Calculated properties

We ran r²SCAN on La2YB6 (space group R-3m) and found that its longitudinal wave velocity of the polycrystalline aggregate is 6.231 km s⁻¹, its vt (polycrystal) is 3.618 km s⁻¹ and its θD^el is 503.1 K.

When Mn2AlSi (space group I4/mmm) is calculated with GGA-PBEsol, the longitudinal wave velocity of the polycrystalline aggregate is 7.131 km s⁻¹, the vt (polycrystal) is 3.906 km s⁻¹ and the θD^el is 568.6 K.

When LaAgInGa (space group F-43m) is calculated with GGA-PBEsol, the longitudinal wave velocity of the polycrystalline aggregate is 3.318 km s⁻¹, the vt (polycrystal) is 1.332 km s⁻¹ and the θD^el is 159.4 K.

We ran GGA-PBEsol on MgZn3Se2TeS (space group Cm) and found that its longitudinal wave velocity of the polycrystalline aggregate is 4.353 km s⁻¹, its vt (polycrystal) is 2.227 km s⁻¹ and its θD^el is 258.1 K.

We ran GGA-PBEsol on Ga2Sn4BiAs (space group I-4) and found that its longitudinal wave velocity of the polycrystalline aggregate is 3.463 km s⁻¹, its vt (polycrystal) is 1.854 km s⁻¹ and its θD^el is 196.0 K.

We ran PET-OMat-S (machine-learned potential) on RhNi3 (space group Pm-3m) and found that its longitudinal wave velocity of the polycrystalline aggregate is 5.687 km s⁻¹, its vt (polycrystal) is 3.034 km s⁻¹ and its θD^el is 444.0 K.

We ran r²SCAN on MnRe5Cd2Ge4 (space group Cmmm) (remark: not the ground state) and found that its longitudinal wave velocity of the polycrystalline aggregate is 4.879 km s⁻¹, its vt (polycrystal) is 2.677 km s⁻¹ and its θD^el is 340.1 K.

When InAl2Ga2Sb5 (space group Imm2) is calculated with MACE-MPA-0+D3(BJ) (machine-learned potential), the longitudinal wave velocity of the polycrystalline aggregate is 4.106 km s⁻¹, the vt (polycrystal) is 2.160 km s⁻¹ and the θD^el is 231.8 K.

When B5P2AsBiSb (space group P1) is calculated with HSE03, the longitudinal wave velocity of the polycrystalline aggregate is 7.065 km s⁻¹, the vt (polycrystal) is 4.542 km s⁻¹ and the θD^el is 607.9 K.

When MgTiAuAg (space group F-43m) is calculated with EAM (force field), the longitudinal wave velocity of the polycrystalline aggregate is 4.103 km s⁻¹, the vt (polycrystal) is 1.624 km s⁻¹ and the θD^el is 207.6 K.

When Hf2ZrTiPd4Ge8 (space group I4mm) is calculated with GGA-PBEsol, the longitudinal wave velocity of the polycrystalline aggregate is 4.880 km s⁻¹, the vt (polycrystal) is 2.703 km s⁻¹ and the θD^el is 352.9 K.

We ran GGA-PBEsol on MnFe2Ni (space group I4/mmm) (remark: doubtful) and found that its longitudinal wave velocity of the polycrystalline aggregate is 6.439 km s⁻¹, its vt (polycrystal) is 3.784 km s⁻¹ and its θD^el is 567.3 K.

We ran MACE-MPA-0 (machine-learned potential) on HfZr3N (space group Pm-3m) and found that its longitudinal wave velocity of the polycrystalline aggregate is 5.102 km s⁻¹, its vt (polycrystal) is 2.709 km s⁻¹ and its θD^el is 338.7 K.

When InAlGa3BP6 (space group Cm) is calculated with MACE-MPA-0 (machine-learned potential), the longitudinal wave velocity of the polycrystalline aggregate is 5.962 km s⁻¹, the vt (polycrystal) is 3.230 km s⁻¹ and the θD^el is 393.7 K.

When Mg6NiO8 (space group Fm-3m) is calculated with PBEsol+U, the longitudinal wave velocity of the polycrystalline aggregate is 8.821 km s⁻¹, the vt (polycrystal) is 5.369 km s⁻¹ and the θD^el is 831.2 K.

When Co3Pd (space group Pm-3m) is calculated with EAM (force field), the longitudinal wave velocity of the polycrystalline aggregate is 5.134 km s⁻¹, the vt (polycrystal) is 2.474 km s⁻¹ and the θD^el is 358.9 K.

When MoCo2Al (space group Fm-3m) is calculated with PET-OMat-S (machine-learned potential), the longitudinal wave velocity of the polycrystalline aggregate is 5.497 km s⁻¹, the vt (polycrystal) is 2.365 km s⁻¹ and the θD^el is 340.7 K.

When La3Al2Ga2 (space group Immm) is calculated with HSE, the longitudinal wave velocity of the polycrystalline aggregate is 4.376 km s⁻¹, the vt (polycrystal) is 2.592 km s⁻¹ and the θD^el is 283.7 K.

We ran PET-MAD-S 1.6 (machine-learned potential) on BaCaAu2 (space group Fm-3m) and found that its longitudinal wave velocity of the polycrystalline aggregate is 2.724 km s⁻¹, its vt (polycrystal) is 1.355 km s⁻¹ and its θD^el is 149.0 K.

When In3Ga2As2PSb2 (space group C2) is calculated with PET-OMat-S (machine-learned potential), the longitudinal wave velocity of the polycrystalline aggregate is 3.991 km s⁻¹, the vt (polycrystal) is 2.257 km s⁻¹ and the θD^el is 242.9 K.

We ran SevenNet-l3i5 (machine-learned potential) on Ba2AlBiO6 (space group Fm-3m) and found that its longitudinal wave velocity of the polycrystalline aggregate is 5.739 km s⁻¹, its vt (polycrystal) is 3.405 km s⁻¹ and its θD^el is 465.3 K.

We ran EAM (force field) on TiCu5 (space group F-43m) and found that its longitudinal wave velocity of the polycrystalline aggregate is 4.704 km s⁻¹, its vt (polycrystal) is 2.495 km s⁻¹ and its θD^el is 351.9 K.

We ran GGA-PBEsol on ZrRuIrAl (space group F-43m) and found that its longitudinal wave velocity of the polycrystalline aggregate is 5.764 km s⁻¹, its vt (polycrystal) is 3.147 km s⁻¹ and its θD^el is 421.1 K.

We ran GGA-PBEsol on Pt6Ni5Zn (space group Immm) and found that its longitudinal wave velocity of the polycrystalline aggregate is 4.750 km s⁻¹, its vt (polycrystal) is 2.404 km s⁻¹ and its θD^el is 341.0 K.